Calculated properties

## epsilon-FeSi (P213), Ag substituting for Fe, 1 in 32
DFT (PBEsol) results
remark: doubtful: the moment doesn't fit the electron count, so bands are partly filled on this k-mesh
cell spin magnetic moment: 2.608 Bohr magnetons
largest local magnetic moment (spin contribution): 0.263 Bohr magnetons

## MgGeAs2 (I-42d), Cl substituting for As, 1 in 16
DFT-LDA results
cell spin magnetic moment: 0.008 Bohr magnetons
largest local magnetic moment (spin contribution): 0.001 Bohr magnetons

## NiBa<sub>2</sub>Te<sub>4</sub>O<sub>10</sub>Cl<sub>2</sub> (P-1, triclinic), neutral point defect V<sub>Cl</sub>, calculated in a cell of 38 atoms
DFT (PBEsol) results
cell spin magnetic moment: 3 Bohr magnetons
largest local magnetic moment (spin contribution): 1.472 Bohr magnetons

## WBa<sub>2</sub>O<sub>5</sub> (Pnma, orthorhombic), point defect Cu<sub>W</sub>, 1 of 4 replaced
DFT (PBEsol) results
cell spin magnetic moment: 1 Bohr magnetons
largest local magnetic moment (spin contribution): 0.362 Bohr magnetons